First-principles data

PET-OMat-S (machine-learned potential) run on hexagonal BiIn2(11-20) surface [P6_3/mmc, #194], 8.3 Å thin film finished: surface energy = 0.3 J/m²